hybrid DFT (HSE06) run on hexagonal Mg3Ga [P-6m2, no. 187], (11-20) surface, film thickness 9.5 Å (remark: doubtful) finished: density of states within about 0.2 eV of the Fermi level = 0.350 states/eV per atom
DFT (PBEsol) run on rhombohedral CoPtF6 [R-3, no. 148], (10-10) surface, film thickness 7.2 Å finished: surface energy = 0.68 J/m²
SOGGA run on tetragonal Mg2Ir5ZnB2 [P4/mbm, no. 127], Pt_{Ir} (14-fold site), substituted fraction x = 1/20 (remark: doubtful: it includes the strain energy of another functional's geometry) finished: substitution energy = -0.55 eV
DFT (r2SCAN) run on trigonal Pt4Cu3Al3 [P3m1, no. 156], (11-20) surface, film thickness 4.2 Å (remark: doubtful) finished: density of states within about 0.2 eV of the Fermi level = 0.372 states/eV per atom
DFT (r2SCAN) run on hexagonal TiBiSe2 [P-6m2, no. 187], neutral V_{Bi}, supercell of 36 atoms finished: mean outward shift of the defect site's first shell of neighbours = -0.017 Å, largest shift of a host atom = 0.217 Å
DFT (r2SCAN) run on orthorhombic K2TiF5 [Immm, no. 71], (100) surface, film thickness 4.0 Å finished: mean distance to the nearest neighbour = 2.059 Å, distance between the film's outermost nuclei = 3.518 Å, shortest distance between two atoms = 1.832 Å
DFT (r2SCAN) run on KMnF4 [P21/c], (010) surface, 3.8 Å film finished: ionization potential = 6.79 eV
EAM (force field) run on Ni2Cu2Al3 [R3m] (remark: doubtful: it relaxed to a cell whose proportions differ from the given one's by over 8%) finished: shear modulus (Hill average) = 28.14 GPa, Young's modulus (Hill average) = 75.11 GPa, elastic constant C11 = 111.1 GPa, elastic constant C12 = 52.74 GPa, elastic constant C13 = 51.82 GPa, elastic constant C33 = 153.0 GPa